Simulation summary

| Formula | Method | Remark | Result | experiment |
|---|---|---|---|---|
| LaInO$_3$/PbZrO$_3$ interface, pseudomorphic on NdScO$_3$(001) | a dielectric-dependent hybrid+SOC | - | band offset VBM(LaInO$_3$) − VBM(PbZrO$_3$) -0.575 eV; calculated E$_g$(LaInO$_3$) 4.91 eV; calculated E$_g$(PbZrO$_3$) 3.32 eV | - |
| Ge/AlAs on Ge(110) | HSE06+SOC | - | band offset VBM(Ge) − VBM(AlAs) 1.26 eV; calculated E$_g$(Ge) 0.716 eV; calculated E$_g$(AlAs) 1.97 eV | the interface of Ge with AlAs: valence band offset = 0.95 eV (in size, photoemission) |
| GaSb/Zn0.3125Cd0.6875Se0.9375Te0.0625 on InAs(110) | HSE06+SOC | - | band offset VBM(GaSb) − VBM(Zn$_{0.3125}$Cd$_{0.6875}$Se$_{0.9375}$Te$_{0.0625}$) 1.39 eV; calculated E$_g$(GaSb) 0.619 eV; calculated E$_g$(Zn$_{0.3125}$Cd$_{0.6875}$Se$_{0.9375}$Te$_{0.0625}$) 1.37 eV | - |
| AlGaN (Al content 93.75%)/In$_{0.1875}$Al$_{0.625}$Ga$_{0.1875}$N interface, pseudomorphic on GaN(0001) | HSE06+SOC | this method failed a lab check: barrier for holes | band offset VBM(Al$_{0.9375}$Ga$_{0.0625}$N) − VBM(In$_{0.1875}$Al$_{0.625}$Ga$_{0.1875}$N) -0.187 eV | - |
| Ba$_{0.5}$Ca$_{0.5}$TiO$_3$/CaHf$_{0.5}$Ti$_{0.5}$O$_3$ interface, pseudomorphic on LaGaO$_3$(001) | a dielectric-dependent hybrid+SOC | - | band offset VBM(Ba$_{0.5}$Ca$_{0.5}$TiO$_3$) − VBM(CaHf$_{0.5}$Ti$_{0.5}$O$_3$) 0.452 eV; calculated E$_g$(Ba$_{0.5}$Ca$_{0.5}$TiO$_3$) 3.40 eV; calculated E$_g$(CaHf$_{0.5}$Ti$_{0.5}$O$_3$) 4.92 eV | - |
| β-(Al0.25Ga0.75)2O3/β-AlGaO3 interface, pseudomorphic on β-(Al0.25Ga0.75)2O3(001) | a dielectric-dependent hybrid+SOC | this method failed a lab check: barrier for holes | band offset VBM(β-(Al0.25Ga0.75)2O3) − VBM(β-AlGaO3) 0.131 eV | - |
| Sr$_{0.5}$Pb$_{0.5}$TiO$_3$/PbTiO$_3$ interface, pseudomorphic on Sr$_{0.5}$Pb$_{0.5}$TiO$_3$(001) | a dielectric-dependent hybrid+SOC | - | band offset VBM(Sr$_{0.5}$Pb$_{0.5}$TiO$_3$) − VBM(PbTiO$_3$) -0.0280 eV; calculated E$_g$(Sr$_{0.5}$Pb$_{0.5}$TiO$_3$) 2.56 eV; calculated E$_g$(PbTiO$_3$) 2.44 eV | - |
| β-AlGaO3/β-Al1.25In0.25Ga0.5O3 on β-Ga2O3(010) | a dielectric-dependent hybrid+SOC | this method failed a lab check: barrier for holes | band offset VBM(β-AlGaO$_3$) − VBM(β-Al$_{1.25}$In$_{0.25}$Ga$_{0.5}$O$_3$) 0.118 eV | - |
| β-Al1.25Ga0.75O3/β-Al0.75In0.5Ga0.75O3 on β-Ga2O3(010) | a dielectric-dependent hybrid+SOC | this method failed a lab check: barrier for holes | band offset VBM(β-Al$_{1.25}$Ga$_{0.75}$O$_3$) − VBM(β-Al$_{0.75}$In$_{0.5}$Ga$_{0.75}$O$_3$) -0.104 eV | - |
| CdSSe (Se content 81.25%)/In$_{0.8125}$Al$_{0.1875}$P$_{0.75}$Sb$_{0.25}$ interface, pseudomorphic on GaSb(110) | HSE06+SOC | - | band offset VBM(CdS$_{0.1875}$Se$_{0.8125}$) − VBM(In$_{0.8125}$Al$_{0.1875}$P$_{0.75}$Sb$_{0.25}$) -0.881 eV; calculated E$_g$(CdS$_{0.1875}$Se$_{0.8125}$) 1.44 eV; calculated E$_g$(In$_{0.8125}$Al$_{0.1875}$P$_{0.75}$Sb$_{0.25}$) 0.748 eV | - |
| AlGaN (Al content 75%)/In$_{0.0625}$Al$_{0.6875}$Ga$_{0.25}$N interface, pseudomorphic on GaN(0001) | HSE06+SOC | this method failed a lab check: barrier for holes | band offset VBM(Al$_{0.75}$Ga$_{0.25}$N) − VBM(In$_{0.0625}$Al$_{0.6875}$Ga$_{0.25}$N) -0.0115 eV | - |
| β-(Al$_{0.25}$Ga$_{0.75}$)$_2$O$_3$/β-Al$_{0.5}$In$_{0.25}$Ga$_{1.25}$O$_3$ interface, pseudomorphic on β-Ga$_2$O$_3$(010) | a dielectric-dependent hybrid+SOC | this method failed a lab check: barrier for holes | band offset VBM(β-(Al0.25Ga0.75)2O3) − VBM(β-Al0.5In0.25Ga1.25O3) -0.0342 eV | - |
| Sr$_{0.5}$Pb$_{0.5}$HfO$_3$/Ba$_{0.5}$Pb$_{0.5}$HfO$_3$ interface, pseudomorphic on BiIn$_{0.75}$Lu$_{0.25}$O$_3$(001) | a dielectric-dependent hybrid+SOC | - | band offset VBM(Sr$_{0.5}$Pb$_{0.5}$HfO$_3$) − VBM(Ba$_{0.5}$Pb$_{0.5}$HfO$_3$) 0.295 eV; calculated E$_g$(Sr$_{0.5}$Pb$_{0.5}$HfO$_3$) 4.30 eV; calculated E$_g$(Ba$_{0.5}$Pb$_{0.5}$HfO$_3$) 4.41 eV | - |
| KTaO$_3$/Ca$_{0.5}$Pb$_{0.5}$SnO$_3$ interface, pseudomorphic on Sr$_{0.5}$Pb$_{0.5}$SnO$_3$(001) | a dielectric-dependent hybrid+SOC | - | band offset VBM(KTaO$_3$) − VBM(Ca$_{0.5}$Pb$_{0.5}$SnO$_3$) -0.565 eV; calculated E$_g$(KTaO$_3$) 3.63 eV; calculated E$_g$(Ca$_{0.5}$Pb$_{0.5}$SnO$_3$) 3.25 eV | - |
| AlGaN (Al content 50%)/In$_{0.25}$Al$_{0.625}$Ga$_{0.125}$N interface, pseudomorphic on GaN(10−10) | HSE06+SOC | this method failed a lab check: barrier for holes | band offset VBM(Al$_{0.5}$Ga$_{0.5}$N) − VBM(In$_{0.25}$Al$_{0.625}$Ga$_{0.125}$N) -0.104 eV | - |